Computed values

At the a collision-limit estimate on ωB97M(2)//PBE0-D3(BJ) level, the gas-phase reaction Hf(OtBu)4 → Hf(OtBu)3 + OtBu (remark: not checked against measurements) shows a log10 of an upper bound on the high-pressure rate constant in s⁻¹ (200 °C) of -35.9, a log10 of an upper bound on the high-pressure rate constant in s⁻¹ (300 °C) of -26.1 and a log10 of an upper bound on the high-pressure rate constant in s⁻¹ (400 °C) of -19.3.

According to a collision-limit estimate on PBE0-D3(BJ), the gas-phase reaction GeH3(NH2) → GeH2(NH2) + H (remark: not checked against measurements) has a log10 of an upper bound on the high-pressure rate constant in s⁻¹ (200 °C) of -19.2, a log10 of an upper bound on the high-pressure rate constant in s⁻¹ (300 °C) of -12.9 and a log10 of an upper bound on the high-pressure rate constant in s⁻¹ (400 °C) of -8.5.

According to a collision-limit estimate on PBE0-D3(BJ), the gas-phase reaction LaCp3(C2H4) → LaCp3 + C2H4 (remark: not checked against measurements; at the collision or kT/h limit) has a log10 of an upper bound on the high-pressure rate constant in s⁻¹ (200 °C) of 13.0.

At the a collision-limit estimate on ωB97M-V//PBE0-D3(BJ) level, the gas-phase reaction Mo(OtBu)5 → Mo(OtBu)4 + OtBu (remark: not checked against measurements; a ground state's spin is unsure) shows a log10 of an upper bound on the high-pressure rate constant in s⁻¹ (200 °C) of -8.2, a log10 of an upper bound on the high-pressure rate constant in s⁻¹ (300 °C) of -3.3 and a log10 of an upper bound on the high-pressure rate constant in s⁻¹ (400 °C) of 0.2.

At the a collision-limit estimate on ωB97M(2)//PBE0-D3(BJ) level, the gas-phase reaction PH2(OtBu) → PH2 + OtBu (remark: not checked against measurements) shows a log10 of an upper bound on the high-pressure rate constant in s⁻¹ (200 °C) of -18.0, a log10 of an upper bound on the high-pressure rate constant in s⁻¹ (300 °C) of -11.6 and a log10 of an upper bound on the high-pressure rate constant in s⁻¹ (400 °C) of -7.0.

At the a collision-limit estimate on ωB97M-V//PBE0-D3(BJ) level, the gas-phase reaction YCp3(NMe3) → YCp3 + NMe3 (remark: not checked against measurements) shows a log10 of an upper bound on the high-pressure rate constant in s⁻¹ (200 °C) of 11.7 and a log10 of an upper bound on the high-pressure rate constant in s⁻¹ (300 °C) of 12.9.

At the a collision-limit estimate on CCSD(T)//PBE0-D3(BJ) level, the gas-phase reaction HfCl3(OEt) → HfCl2(OEt) + Cl (remark: not checked against measurements) shows a log10 of an upper bound on the high-pressure rate constant in s⁻¹ (200 °C) of -38.6, a log10 of an upper bound on the high-pressure rate constant in s⁻¹ (300 °C) of -28.8 and a log10 of an upper bound on the high-pressure rate constant in s⁻¹ (400 °C) of -21.9.

At the a collision-limit estimate on CCSD(T)//PBE0-D3(BJ) level, the gas-phase reaction GeMe3(NHEt) → GeMe3 + NHEt (remark: not checked against measurements) shows a log10 of an upper bound on the high-pressure rate constant in s⁻¹ (200 °C) of -19.4, a log10 of an upper bound on the high-pressure rate constant in s⁻¹ (300 °C) of -12.6 and a log10 of an upper bound on the high-pressure rate constant in s⁻¹ (400 °C) of -7.9.

At the a collision-limit estimate on r²SCAN-D4//PBE0-D3(BJ) level, the gas-phase reaction Cr(thd)3 → Cr(thd)2 + thd (thd: 2,2,6,6-tetramethyl-3,5-heptanedionato) (remark: not checked against measurements) shows a log10 of an upper bound on the high-pressure rate constant in s⁻¹ (200 °C) of -18.8, a log10 of an upper bound on the high-pressure rate constant in s⁻¹ (300 °C) of -11.6 and a log10 of an upper bound on the high-pressure rate constant in s⁻¹ (400 °C) of -6.5.

At the a collision-limit estimate on ωB97M(2)//PBE0-D3(BJ) level, the gas-phase reaction RuCp(allyl)(CO) → RuCp(CO) + allyl (remark: not checked against measurements; far from the other functionals) shows a log10 of an upper bound on the high-pressure rate constant in s⁻¹ (200 °C) of -22.4, a log10 of an upper bound on the high-pressure rate constant in s⁻¹ (300 °C) of -14.9 and a log10 of an upper bound on the high-pressure rate constant in s⁻¹ (400 °C) of -9.7.

According to a collision-limit estimate on r²SCAN-D4//PBE0-D3(BJ), the gas-phase reaction CrO2Cl2 → CrOCl2 + O (remark: not checked against measurements) has a log10 of an upper bound on the high-pressure rate constant in s⁻¹ (200 °C) of -31.7, a log10 of an upper bound on the high-pressure rate constant in s⁻¹ (300 °C) of -23.0 and a log10 of an upper bound on the high-pressure rate constant in s⁻¹ (400 °C) of -16.9.

At the a collision-limit estimate on PBE0-D3(BJ) level, the gas-phase reaction ZnCl2(NCMe) → ZnCl2 + MeCN (NCMe: acetonitrile) (remark: not checked against measurements) shows a log10 of an upper bound on the high-pressure rate constant in s⁻¹ (200 °C) of 8.5, a log10 of an upper bound on the high-pressure rate constant in s⁻¹ (300 °C) of 9.6 and a log10 of an upper bound on the high-pressure rate constant in s⁻¹ (400 °C) of 10.4.

According to a collision-limit estimate on ωB97M(2)//PBE0-D3(BJ), the gas-phase reaction MnCp(CO)2(N2) → MnCp(CO)(N2) + CO (remark: not checked against measurements; far from the other functionals) has a log10 of an upper bound on the high-pressure rate constant in s⁻¹ (200 °C) of -11.4, a log10 of an upper bound on the high-pressure rate constant in s⁻¹ (300 °C) of -6.1 and a log10 of an upper bound on the high-pressure rate constant in s⁻¹ (400 °C) of -2.4.

According to a collision-limit estimate on ωB97M-V//PBE0-D3(BJ), the gas-phase reaction GaMe2(SiH3) → GaMe(SiH3) + Me (remark: not checked against measurements) has a log10 of an upper bound on the high-pressure rate constant in s⁻¹ (200 °C) of -16.1, a log10 of an upper bound on the high-pressure rate constant in s⁻¹ (300 °C) of -10.2 and a log10 of an upper bound on the high-pressure rate constant in s⁻¹ (400 °C) of -6.0.

At the a collision-limit estimate on r²SCAN-D4//PBE0-D3(BJ) level, the gas-phase reaction Zn(NH2)(NMe2) → Zn(NMe2) + NH2 (remark: not checked against measurements) shows a log10 of an upper bound on the high-pressure rate constant in s⁻¹ (200 °C) of -18.6, a log10 of an upper bound on the high-pressure rate constant in s⁻¹ (300 °C) of -12.2 and a log10 of an upper bound on the high-pressure rate constant in s⁻¹ (400 °C) of -7.7.

According to a collision-limit estimate on CCSD(T)//PBE0-D3(BJ), the gas-phase reaction [SiMe2]2 → 2 SiMe2 (remark: not checked against measurements) has a log10 of an upper bound on the high-pressure rate constant in s⁻¹ (200 °C) of -4.8, a log10 of an upper bound on the high-pressure rate constant in s⁻¹ (300 °C) of -0.6 and a log10 of an upper bound on the high-pressure rate constant in s⁻¹ (400 °C) of 2.3.